When interstitial H in the subsurface of Co/Si-terminated CoSi2(110) (H coverage 9.9 atoms/nm² (8 per cell), most weakly bound atom at its most stable site 2.15–4.3 Å below the surface, the rest staying adsorbed) is calculated with r²SCAN+rVV10 on rescaled rev-vdW-DF2 geometries (remark: the same calculation in rev-vdW-DF2 missed its lab check on pure metals; reference state: metastable, as a structure with another adatom moved lies lower), the ΔE relative to on-surface H is 1.41 eV.

We ran r²SCAN+rVV10 on rescaled rev-vdW-DF2 geometries on subsurface H interstitial in TiN(100) (most stable subsurface site at depths of 2.15 to 4.3 Å, 1.4 H per nm²) (remark: the same calculation in rev-vdW-DF2 missed its lab check on pure metals; reference state: run without spin, though it may be magnetic) and found that its ΔE relative to on-surface H is 2.25 eV.